At the DFT (PBEsol) level, ordered InP0.6Sb0.4 (space group Cm) shows a smallest first-neighbour distance of phosphorus of 2.540 Å and a longest P–neighbour distance in the first coordination sphere of 2.589 Å.
At the DFT (r2SCAN) level, Nb3AsP2 (space group Cm) shows a smallest first-neighbour distance of phosphorus of 2.517 Å and a longest P–neighbour distance in the first coordination sphere of 2.566 Å.
At the DFT (PBEsol) level, Mn2PCl (space group Cm) shows a smallest first-neighbour distance of phosphorus of 2.191 Å and a longest P–neighbour distance in the first coordination sphere of 2.309 Å.
At the DFT (PBEsol) level, In2Ga2PAs3 (space group Pm) shows a smallest first-neighbour distance of phosphorus of 2.372 Å and a longest P–neighbour distance in the first coordination sphere of 2.561 Å.
At the DFT (PBEsol) level, ordered Ta0.5Nb0.5P (space group Pc) shows a smallest first-neighbour distance of phosphorus of 2.510 Å and a longest P–neighbour distance in the first coordination sphere of 2.524 Å.
According to rev-vdW-DF2, Mn2P2S3Se3 (space group Cm) has a smallest first-neighbour distance of phosphorus of 2.048 Å and a longest P–neighbour distance in the first coordination sphere of 2.224 Å.
At the DFT (PBEsol) level, AlSbP2Br2 (space group P2/m) shows a smallest first-neighbour distance of phosphorus of 2.117 Å and a longest P–neighbour distance in the first coordination sphere of 2.117 Å.
At the DFT (PBEsol) level, EuScMn4P4 (space group P2/m) shows a smallest first-neighbour distance of phosphorus of 2.220 Å and a longest P–neighbour distance in the first coordination sphere of 2.298 Å.
At the DFT (r2SCAN) level, Ta2Nb2AsP3 (space group C2) shows a smallest first-neighbour distance of phosphorus of 2.525 Å and a longest P–neighbour distance in the first coordination sphere of 2.569 Å.
According to DFT (PBE), Ga3AlP2As2 (space group Pm) has a smallest first-neighbour distance of phosphorus of 2.381 Å and a longest P–neighbour distance in the first coordination sphere of 2.408 Å.
According to DFT (PBE), Al12As9SbP2 (space group Pm) has a smallest first-neighbour distance of phosphorus of 2.400 Å and a longest P–neighbour distance in the first coordination sphere of 2.424 Å.
According to DFT (PBE), Al12Sb3PAs8 (space group Cm) has a smallest first-neighbour distance of phosphorus of 2.406 Å and a longest P–neighbour distance in the first coordination sphere of 2.449 Å.
According to DFT (PBEsol), In2Ga2AlP5 (space group Cm) has a smallest first-neighbour distance of phosphorus of 2.342 Å and a longest P–neighbour distance in the first coordination sphere of 2.547 Å.
At the DFT (PBEsol) level, MnNiB2P2 (space group Pm) shows a smallest first-neighbour distance of phosphorus of 1.948 Å and a longest P–neighbour distance in the first coordination sphere of 2.410 Å.
At the DFT (PBE) level, LiPS3 (space group C2/m) shows a smallest first-neighbour distance of phosphorus of 1.997 Å and a longest P–neighbour distance in the first coordination sphere of 2.156 Å.
At the DFT (r2SCAN) level, Al3NPSb (space group Cm) shows a smallest first-neighbour distance of phosphorus of 2.349 Å and a longest P–neighbour distance in the first coordination sphere of 2.403 Å.
According to DFT (PBE), Ga3P2N (space group Cc) has a smallest first-neighbour distance of phosphorus of 2.343 Å and a longest P–neighbour distance in the first coordination sphere of 2.411 Å.
At the DFT (r2SCAN) level, Ga3AlN2P2 (space group Cm) shows a smallest first-neighbour distance of phosphorus of 2.247 Å and a longest P–neighbour distance in the first coordination sphere of 2.346 Å.
At the r²SCAN+D3(BJ) level, AlB2N2P (space group Cm) shows a smallest first-neighbour distance of phosphorus of 1.806 Å and a longest P–neighbour distance in the first coordination sphere of 2.032 Å.
According to DFT (PBEsol), Ga6P2AsSb3 (space group Pm) has a smallest first-neighbour distance of phosphorus of 2.375 Å and a longest P–neighbour distance in the first coordination sphere of 2.455 Å.
According to DFT (PBEsol), Ga5P2As3 (space group Cm) has a smallest first-neighbour distance of phosphorus of 2.357 Å and a longest P–neighbour distance in the first coordination sphere of 2.378 Å.
According to DFT (PBE), CoAsP (space group P21) has a smallest first-neighbour distance of phosphorus of 2.233 Å and a longest P–neighbour distance in the first coordination sphere of 2.398 Å.
According to DFT (PBEsol), MgTi2P2O10 (space group P21/c) has a smallest first-neighbour distance of phosphorus of 1.534 Å and a longest P–neighbour distance in the first coordination sphere of 1.547 Å.
At the DFT (PBE) level, GaAl2BP4 (space group Pm) shows a smallest first-neighbour distance of phosphorus of 2.001 Å and a longest P–neighbour distance in the first coordination sphere of 2.434 Å.
According to DFT (PBEsol), PdZnP4 (space group Pc) has a smallest first-neighbour distance of phosphorus of 2.209 Å and a longest P–neighbour distance in the first coordination sphere of 2.440 Å.
According to DFT (r2SCAN), Th2P2SeS (space group P21/m) has a smallest first-neighbour distance of phosphorus of 2.614 Å and a longest P–neighbour distance in the first coordination sphere of 3.231 Å.
According to DFT (PBE), In2Ga2PSbAs2 (space group C2) has a smallest first-neighbour distance of phosphorus of 2.408 Å and a longest P–neighbour distance in the first coordination sphere of 2.590 Å.
At the DFT (PBE) level, InGa5P6 (space group Cm) shows a smallest first-neighbour distance of phosphorus of 2.351 Å and a longest P–neighbour distance in the first coordination sphere of 2.540 Å.
According to r²SCAN+rVV10, NiPS3 (space group C2/m) has a smallest first-neighbour distance of phosphorus of 2.029 Å and a longest P–neighbour distance in the first coordination sphere of 2.161 Å.
According to DFT (PBE), MnZnPI (space group Cm) has a smallest first-neighbour distance of phosphorus of 2.254 Å and a longest P–neighbour distance in the first coordination sphere of 2.417 Å.
According to rev-vdW-DF2, CrMnP2S6 (space group C2) has a smallest first-neighbour distance of phosphorus of 2.069 Å and a longest P–neighbour distance in the first coordination sphere of 2.201 Å.
According to DFT (PBE), AlGa2P3O12 (space group C2) has a smallest first-neighbour distance of phosphorus of 1.537 Å and a longest P–neighbour distance in the first coordination sphere of 1.548 Å.